First-principles data

r2SCAN+rVV10 predicts that KTlCdTe<sub>2</sub> (C2/m) has a heat of formation of -0.69 eV atom⁻¹.

r2SCAN with HSE06 band edges predicts that In on Cd's site in Cd3ZnO4 (Pmn21) (site 4b at 0.25 0.33 0.5) (remark: further charges may be stable; Its formation energy is below zero at every Fermi level, so either the crystal takes up this defect in bulk, or a competing phase that would limit it isn't listed) has an E(0/+1) - E<sub>VBM</sub> of 1.29 eV and an E<sub>CBM</sub> - E(0/+1) of 0.01 eV.

DFT (r2SCAN) predicts that Au<sub>2</sub>O<sub>3</sub> (1 0 1) (Fdd2) (O termination above Au, from the bulk band edges) has an ionization potential (IP) of 6.87 eV.

DFT (r2SCAN) predicts that V<sub>Nb</sub>-mediated Sn<sub>Nb</sub> diffusion in Nb (Im-3m) (bcc) has a barrier to long-range migration in three dimensions of 0.71 eV, a maximum E<sub>saddle</sub> among steps that move the dopant of 0.67 eV, an E<sub>a</sub> for diffusion of 3.12 eV, a formation energy ΔE<sub>f</sub> per vacancy of 2.82 eV and a solute–vacancy pair binding energy (negative = repulsive) of 0.42 eV. Measurements on Nb (phase not stated) find an activation energy of diffusion of 78.9 kcal/mol, or 3.42 eV (polycrystal, for Sn, 2123 to 2663 K, tracer).

r2SCAN with HSE06 band edges predicts that a Bi antisite on the Ag site in AgBiCr<sub>2</sub>O<sub>8</sub> (I-4) (remark: further charges may be stable; By its imaginary polar vibration the perfect crystal would distort at 0 K, and these numbers are for the undistorted form) has a no. of unpaired electrons for defect charge +2 of 0.00 and a no. of unpaired electrons for defect charge +1 of 1.

r2SCAN with HSE06 band edges predicts that Zn on S's site in MgZn4S5 (P3m1) (site 1b at 1/3 2/3 0.82) has a no. of unpaired electrons for defect charge +2 of 0.00, a no. of unpaired electrons for defect charge +1 of 1, a no. of unpaired electrons for defect charge 0 of 0.00, a no. of unpaired electrons for defect charge -1 of 1 and a no. of unpaired electrons for defect charge -2 of 0.00.

DFT (r2SCAN) gives CaCoNiSi<sub>2</sub> (I-4m2) a net magnetization of 0.00 Bohr magnetons per atom.

PBE0 gives a Cl-on-O substitution paired with a N-on-O substitution in monoclinic ZrO<sub>2</sub> (remark: the host may rearrange around Cl_O–N_O(+2)) a complex binding energy ((Cl<sub>O</sub>-N<sub>O</sub>)[+2] formed from Cl<sub>O</sub>[+1] + N<sub>O</sub>[+1], > 0 is attractive) of 0.47 eV.

DFT (r2SCAN) predicts that a dilute Ba solute in L12 Mn3Ge (Pm-3m) (remark: it replaces Mn; with a chemical potential of -0.05 eV for the replaced atom) has an enthalpy of dissolution of the solute from its elemental form of 4.35 eV.

DFT (r2SCAN) predicts that TiW (1 0 0) (Fd-3m) (TiW termination above TiW) has a surface energy of 2.67 J/m².

r2SCAN with HSE06 band edges gives Sn on Bi's site in HoPdBi (F-43m) (remark: Its formation energy is below zero at every Fermi level, so either the crystal takes up this defect in bulk, or a competing phase that would limit it isn't listed; 4f levels left out) an E(-1/0) - E<sub>VBM</sub> of 0.01 eV and an E<sub>CBM</sub> - E(-1/0) of 0.13 eV.

hybrid DFT (HSE06) predicts that the (001) surface of MoSb2O6 (P-1) (ending in 4 O over 4 Sb, from the bulk band edges) has an ionization potential (IP) of 7.65 eV.

DFT (r2SCAN) predicts that a C-on-As substitution paired with a C-on-As substitution in zinc-blende GaAs (F-43m) has a complex binding energy ((C<sub>As</sub>-C<sub>As</sub>)[-2] formed from C<sub>As</sub>[-1] + C<sub>As</sub>[-1], > 0 is attractive) of -0.47 eV.

r2SCAN with HSE06 band edges predicts that a F-on-O substitution in In<sub>2</sub>O<sub>3</sub> (Pbcn) (4c site at fractional coordinates (0, 0.96, 0.25), growth optimized for forming this defect) (remark: Its formation energy is below zero at every Fermi level, so either the crystal takes up this defect in bulk, or a competing phase that would limit it isn't listed) has an E<sub>f</sub>(q = +1, E<sub>F</sub> = E<sub>VBM</sub>) of -2.88 eV and an E<sub>f</sub>(q = 0, E<sub>F</sub> = E<sub>VBM</sub>) of -0.41 eV.

DFT (r2SCAN) predicts that Cl migration by the interstitial mechanism in Al2O3 (C2/m) (θ-phase, charge -1) has a ΔE<sub>m</sub> ([0 1 0] direction) of 0.46 eV, an E<sub>m</sub> in the (2 0 1) plane (upper bound) of 3.35 eV and an upper limit of the migration energy for three-dimensional diffusion of 3.45 eV.

hybrid DFT (HSE06) gives Ge migration by the interstitial mechanism in YF3 (Pnma) (orthorhombic, charge +4) a ΔE<sub>m</sub> ([0 1 0] direction) of 1.91 eV.

r2SCAN with HSE06 band edges predicts that a native Ti interstitial in Sr<sub>5</sub>Ti<sub>2</sub>N<sub>6</sub> (C2/c) (remark: further charges may be stable) has an E(0/+1) - E<sub>VBM</sub> of 2.25 eV and an E<sub>CBM</sub> - E(0/+1) of 0.34 eV.

r2SCAN+rVV10 with HSE06 band edges gives N on S's site in Mg4Se3S (Pmn21) a zero-phonon line for electron capture in charge state 0 of 3.06 eV, a reorganization energy for electron capture by the q = 0 defect of 0.50 eV, an avg. phonon energy (e⁻ capture at q = 0) of 42 meV, a Huang–Rhys factor (lower bound) for electron capture in the 0 charge state of 12.0, a classical barrier for nonradiative electron capture in the 0 charge state of 3.29 eV and a PL peak position for radiative electron capture by the 0 charge state of 2.56 eV.

DFT (r2SCAN) gives Ca<sub>4</sub>PNSe (0 1 0) (Cmcm) (Ca termination above Ca and PSe) a surface energy of 0.56 J/m².

DFT (r2SCAN) gives CoPdSb<sub>2</sub> (0001) (P-3m1) (half a plane of Pd termination above Sb) a vacuum work function of 4.13 eV.

DFT (r2SCAN) gives a neutral vacancy on the Se sublattice in Y(SeO<sub>3</sub>)F (P2<sub>1</sub>/m) (selenium-rich environment) a formation enthalpy of 5.41 eV.

DFT (r2SCAN) predicts that the (131) surface of ZnTa2O6 (Pbcn) (ending in 2 O over O and 2 O) has an energy of occupied surface states above the valence band maximum of 0.36 eV and a tensile surface stress τ averaged over in-plane directions of 1.5 N/m.

r2SCAN+U+rVV10 predicts that CoHfCl<sub>6</sub> (C2/c) has an energy per unit area required to peel a layer from the bulk of 12.0 meV/Å², an exfoliation energy of 50 meV atom⁻¹ and a depth of the monolayer valence band maximum below the vacuum level of 8.01 eV.

r2SCAN+U predicts that CuNiF<sub>5</sub> (P-1) has a net magnetization of 0.00 Bohr magnetons per atom.

DD-RSH-CAM predicts that Na vacancy in NaPO3NH3 (P63) (remark: further charges may be stable) has an E(-1/0) - E<sub>VBM</sub> of 2.57 eV and an E<sub>CBM</sub> - E(-1/0) of 7.42 eV.

DFT (r2SCAN) predicts that B11 ZrAg (1 0 1) (Zr termination above Ag) has an outward relaxation of surface Zr atoms relative to the slab center of -0.28 Å.

DFT (r2SCAN) predicts that Mg<sub>6</sub>Si<sub>2</sub>N (1 1 1) (Fm-3m) (Mg<sub>3</sub>Si termination above N) has a surface energy of 0.77 J/m².

DFT (r2SCAN) gives the (001) surface of Ti2CoPd (P4/mmm) (ending in Ti over Co) a vacuum work function of 3.86 eV.

DFT (r2SCAN) gives Y<sub>2</sub>Co<sub>3</sub>Al<sub>9</sub> (1 0 0) (Cmcm) (CoAl<sub>2</sub> termination above Y) a tensile surface stress τ averaged over in-plane directions of 1.7 N/m.

DFT (r2SCAN) predicts that the (100) surface of Y3Ag3Ga8 (Immm) (ending in Y3Ag3Ga8 over Y3Ag3Ga8) has a tensile surface stress τ averaged over in-plane directions of 2.6 N/m.

DFT (r2SCAN) gives antiperovskite MgCo<sub>3</sub>C (1 1 0) (Pm-3m) (2 Co termination above MgCoC) a vacuum work function of 4.35 eV.

DFT (r2SCAN) predicts that a dilute O solute on B's site in AlB2-type YB2 (P6/mmm) has an enthalpy of dissolution per solute atom at saturation of 3.54 eV, a ΔV of 1.8 Å³ per solute atom and a binding energy E<sub>b</sub> of the most strongly bound adjacent solute–vacancy pair of 1.36 eV.